We ran HISS on Cl on O's site in amorphous InGaZnO4 (cooled at 3 K/ps) (mean over sites) (remark: a learned potential made the glass; not checked against measurements; some of the neutral vacancies are shallow in r2SCAN, and may ionise in a larger cell) and found that its Fermi level, counted upwards from the conduction band minimum, at which the ion takes two electrons and parts into a neutral O vacancy and a distant ion (charge +1) is 0.23 eV.